Calculated properties

SiC [P63mc], Ni on Si's site at the Si core of the basal 90° Shockley partial, 4H polytype, Burgers vector 1/3⟨1-100⟩, line along ⟨11-20⟩, glide plane (0001), core structure: glide set, with the single-period reconstruction, one defect per 12.3 Å of line by HSE06 on r2SCAN geometries (remark: not checked against measurements) => transition level above the bulk valence band (0/-1, in the bulk) 0.82 eV, transition level above the bulk valence band (-1/-2, in the bulk) 2.28 eV
Al(N(CH3)2)2Cp(ads) on aluminum/ruthenium-terminated RuAl(110) by rev-vdW-DF2 (remark: an adsorbate's ring lies on the surface, and has nearly left its metal) => zero-point energy change on adsorption 0.04 eV, work function change on adsorption (one adsorbate per 1.77 nm²) -0.86 eV, highest harmonic wavenumber of the adsorbate 3083 cm-1
Si•(Si₂Ge) dangling bond near the HfO2/SiO2/Si0.5Ge0.5(001) interface with the Si0.5Ge0.5 held to the Si in-plane lattice, 0.6 Å into the Si0.5Ge0.5 from interface 4, the lower (001) face of Si0.5Ge0.5 against SiO2, total charge +1, reaction: Si-H + H on an anion → bare Si + H2 by HISS (remark: one path at one site in one model; the same calculation in HSE06 missed its lab check) => reverse barrier 0.33 eV
S-for-anion substituted Pca21 HfO2, 6.25% of the anion sites, supercell of Hf32O60S4, σ_ij = 0 for all components by HSE06 hybrid DFT (remark: not checked against measurements) => calculated band gap (counting any defect levels) 3.99 eV